According to DFT (LDA), Zn5SSe4 [#160] has a ΔHf of -0.73 eV/atom.
At the TM level, InGa2Zn [Pmmm] (remark: doubtful: it includes the strain energy of another functional's geometry) shows a ΔHf of 0.05 eV/atom.
According to DFT-HSE06, wolframite-type NiMoO4 [P2/c] (-2.4% uniaxial strain along [100]) (remark: not the ground state) has a distance from oxygen to the furthest atom in its first coordination sphere of 2.153 Å and a mean strain normal to the load axis of 0.745 %.
At the DFT-HSE06 level, rocksalt InAs [#225] (fixed InP cell) shows a density of states within about 0.2 eV of the Fermi energy of 0.424 states/eV per atom and an average electron speed at the Fermi level of 9.298 10⁵ m/s.
At the DFT-HSE06 level, Si4C3Ge [#121] shows a mean atomic volume of 12.5 Å³/atom.
According to DFT-PBEsol, W2Mo2Ge3Si5 [#99] has a calculated bandgap energy of 0.00 eV.
According to r2SCAN+rVV10, Ge3Sc2SeTe5 [#160] has a lowest ω_opt(Γ) (< 0 if imaginary) of 24.02 cm-1.
According to r2SCAN0, SnPb3SeTe3 [#160] has a calculated Eg^dir of 1.495 eV.
According to DFT-HSE06, SrSnSSe [#25] has an electron effective mass m* of 0.30 m0.
At the r2SCAN+D3(BJ) level, Zr3HfCN3 [I4mm] shows a calculated bandgap energy of 0.00 eV.
According to WC, ScCo4Au [#216] has a magnetization M of 0.92 μB per atom.
According to LC-ωPBE, AlGaPBi [#9] has a calculated Eg^dir of 5.419 eV.
According to DFT-HSE06, YTiP2 [R-3m] has a calculated bandgap energy of 0.00 eV.
According to DFT-PBEsol, Zr5In [#189] has a C33 of 176.8 GPa, a C44 of 41.84 GPa, a direction-averaged Drude plasma frequency of 2.396 eV, a free-carrier plasma energy in the ab plane of 2.332 eV, an ωp ∥ c of 2.519 eV and an orientationally averaged ρλ figure of merit of 21.63 10⁻¹⁶ Ω m².
At the PET-OMat-S (machine-learned potential) level, BaCu2Sb2 [#129] (remark: without LO-TO splitting) shows a highest optical phonon frequency at Γ of 163 cm-1.
At the DFT-r2SCAN level, Hf2V3Pt [#166] (under uniaxial strain of -1.5% in the [0001] direction) shows a mean strain normal to the load axis of 0.531 %.
According to DFT-PBEsol, BaRuFeO6 [#149] (remark: doubtful) has a cell length a of 5.074 Å, a c-axis lattice parameter of 5.561 Å, a theoretical density of 5.226 g/cm^3 and a mean NN distance of 1.938 Å.
According to PET-OMat-S (machine-learned potential), Cd3ZnTe4 [#156] has a ΔHf of -0.45 eV/atom.
According to mBEEF, zincblende CdSe [#216] (under uniaxial strain of -1% in the [110] direction) has a strain energy per atom of 0.643 meV atom⁻¹ and a longitudinal stress in uniaxial tension (+) or compression (−) of -0.509 GPa.
At the optB88-vdW level, AgAl2AsSe2 [I-4m2] (remark: doubtful) shows an orientationally averaged effective hole mass (harmonic average) of 0.310 m0.
According to HSEsol, SrPtCuZn [#160] has a mean atomic volume of 21.2 Å³/atom.
At the r2SCAN+SOC level, Pd3Ag2Sn [#10] shows a density of states within about 0.4 eV of the Fermi energy of 0.289 states/eV per atom.
At the DFT-PBEsol level, Fr2GeCl4 [#139] shows a ΔHf of -1.52 eV/atom.
At the WC level, Cd3ZnO4 [#215] (ε_biax = -1% in the (110) plane) shows a mean atomic volume of 14.9 Å³/atom.